## LaYP2 (R-3m)
DFT-PBEsol results
single-crystal elastic constant C33: 136.1 GPa
single-crystal elastic constant C44: 69.47 GPa
polycrystalline Poisson's ratio ν (Hill average): 0.243
isotropic aggregate V$_P$: 5.567 km s⁻¹
speed of sound (shear waves, polycrystal): 3.245 km s⁻¹
Debye characteristic temperature from elastic data: 370.1 K

## RhSn$_2$ intermetallic (I4/mcm), (101) surface plane, 8.5 Å thick film
HISS results
remark: doubtful
mean density of states in a window of roughly ±0.2 eV centred on E$_F$: 0.450 states/eV per atom

## potassium sodium gallium iodide (K$_2$NaGaI$_4$) (P2/m), neutral I vacancy (next to 2 Ga, 3 K and 1 Na), 32-atom supercell
AM05 results
M$_{tot}$ per cell: 1 μ_B
maximum atom-resolved spin moment: 0.132 μ_B

## Y$_2$Pt$_2$In$_3$ intermetallic (C2/m), (001) surface plane, 20.3 Å thick film
v2-sregTM results
work function: 4.1 eV

## barium magnesium tin antimonide (Ba$_2$Mg$_4$Sn$_3$Sb) (P$\bar{4}$m2), neutral Ar in an interstitial position, 30-atom supercell, referenced to the pure elements
DFT-PBEsol results
energy of formation: 3.5 eV

## MnFeCo$_6$Ga$_4$ intermetallic (I4/mmm)
DFT (LDA) results
mean density of states in a window of roughly ±0.4 eV centred on E$_F$: 0.630 states/eV per atom
spin polarisation in the vicinity of the Fermi level: 12.37 %
maximum atom-resolved spin moment: 2.768 μ_B

## Ni$_5$Cu$_7$ intermetallic (C2/m), Ag at the Ni position (next to 10 Cu and 2 Ni), 1/15 substitution
PET-OMat-S (machine-learned potential) results
substitution energy: 0.5 eV

## ordered Ta$_{0.25}$Nb$_{0.75}$AsSe (C2)
DFT-r2SCAN results
remark: doubtful: the cell and its end members may not have kept one structure
mixing enthalpy with respect to Immm TaAsSe and Immm NbAsSe: -1.174 meV atom⁻¹

## vanadium palladium arsenide (V$_2$Pd$_8$As) (P$\bar{1}$), Au at the Pd position (next to 1 As), 1/24 substitution
r2SCAN+D3(BJ)-ATM+SOC results
remark: doubtful: it includes the strain energy of another functional's geometry
substitution energy: 0.5 eV

## gold gallium sulfide (AuGaS$_2$) (R$\bar{3}$m), (11$\bar{2}$0) surface plane, 3.6 Å thick film
optPBE-vdW results
computed minimum vertical band gap: 2.523 eV

## cubic perovskite KTaO$_3$, Nb at the K position, 1/8 substitution
DFT-r2SCAN results
unit-cell parameter a: 3.999 angstrom
lattice volume change on a per-atom basis: 0.229 %

## chromium ruthenium silicide (CrRu$_5$Si$_4$) (P4/mmm)
HISS results
remark: not the ground state; doubtful
spin polarisation in the vicinity of the Fermi level: 24.68 %